Calculated properties

Crystal; Space group; System; Functional; Average DOS within approximately ±0.4 eV of the Fermi level [states/eV per atom]
Ag1 Se4 Te1; #13; -; WC; 0.425
Al2 Au4 La1 Zn1; #166; substitutional Ga on the Zn site, 1 out of 4; r2SCAN+D3(BJ); 0.381
Mg2AuAg; Fm-3m; -; DFT-r2SCAN; 0.263
Ge1 Si7 Sn4; #1; substitutional Ga on the Sn site (site 2 of 4), 1 out of 12; DFT-r2SCAN; 0.061
Ge4 Rh1; #152; substitutional Pb on the Ge site (site 1 of 3), 1 out of 24; DFT-r2SCAN; 0.253
Sc3 Si5; #189; -; PBEsol+SOC; 0.356
Ca2MgAg3; P-3m1; -; HSEsol; 0.427
Al1 Cu4 In1 S6; #8; -; r2SCAN+SOC; 0.523